Al8Sb5As3 (R3) by AM05 → E_mix (ref. AlAs and AlSb, both Pa-3) 23.89 meV atom⁻¹